Simulation summary

- gas-phase DI channel e⁻ + RuBr$_3$ → 2e⁻ + RuBr$_2$⁺ + Br: CCSD(T)//ωB97X-D3(BJ) (remark: not checked against measurements; a ground state's spin is unsure) thermochemical threshold energy at 0 K 11.29 eV
- the gas-phase dissociative electron attachment e⁻ + PCl2 → PCl + Cl⁻: ωB97M-V//ωB97X-D3(BJ) (remark: not checked against measurements) thermochemical threshold energy at 0 K -0.19 eV